formula; symmetry; system; functional; remark; result; measured
NbWS4; R-3m; 1 + 1 superlattice; LDA; doubtful: it includes the strain energy of another functional's geometry; enthalpy of formation -1.04 eV atom⁻¹; -
Cr4BC; P4/nbm; 1 + 1 superlattice; r2SCAN; -; volume 9.0 A^3/atom; -
rhombohedral VIrNiSi3; R3m, #160; -; PBE0; -; calculated electronic band gap 1.21 eV; -
K2InGaS4; C2; 1 + 1 superlattice; HSE06; -; calculated electronic band gap 3.73 eV; -
orthorhombic SnPbO2; Pma2, #28; superlattice, 1/1 stacking; r²SCAN+rVV10; -; "mass density 8.101 g/cc; mean nearest-neighbour distance 2.145 Å; lattice parameter along the a axis 4.546 Å; b 5.538 Å; lattice parameter c 5.829 Å; mean nearest-neighbour (NN) distance of lead for a coordination number of 4 2.365 Å"; -
tetragonal TlAgS; P4/nmm, #129; -; PET-OMat-S (machine-learned potential); -; enthalpy of formation -0.21 eV atom⁻¹; TlAgS (phase not stated): formation enthalpy -72.9 kJ/mol, or -0.252 eV/atom (298 K, EMF)
CaZnBiH; P3m1; -; HSE06; -; volume 21.0 A^3/atom; -
rhombohedral TiTaRuNi3; R3m, #160; -; PBEsol; -; enthalpy of formation -0.29 eV atom⁻¹; -
monoclinic Ti2HfTaC2N2; C2/m, #12; superlattice, 2/2 stacking; PET-OMAD-S (machine-learned potential); -; bulk modulus B0 263 GPa; -
orthorhombic SrS3; Aea2, #41; -; HSEsol; -; calculated electronic band gap 2.09 eV; -
tetragonal Mo4Fe; I4/m, #87; -; PBEsol+DMFT; -; "max. long-lived d moment (PM state) 1.639 μ_B; max. d-shell μ_inst 2.268 μ_B"; -
tetragonal Ni2Al3; I4/mmm, #139; -; HSE03; -; volume 12.5 A^3/atom; -
C15 TaV2; Fd-3m, #227; -; HSE06; -; bulk modulus B0 220 GPa; bulk modulus 194 GPa (C15, 298 K)
tetragonal VZnAlGa; I-4m2, #119; superlattice, 3/3 stacking; r2SCAN; -; mean density of states in a window of roughly ±0.4 eV centred on EF 0.525 states/eV per atom; -
α-cristobalite SiO2; P41212; -; HSE06; -; calculated electronic band gap 7.42 eV; SiO2 (quartz, P3121): band gap 9.3 eV (single crystal, 298 K, indirect)
orthorhombic Mn3Fe3Ge2; Pmmn, #59; superlattice, 2/2 stacking; PET-OMat-S (machine-learned potential); -; "polycrystalline shear modulus in the Voigt-Reuss-Hill approximation 87.56 GPa; Young's modulus E in the Hill approximation 229.5 GPa; ν (Hill average) 0.310; vL (polycrystal) 6.109 km/s; polycrystalline transverse sound velocity 3.203 km/s; Debye temperature ΘD from the average sound velocity 470.9 K"; -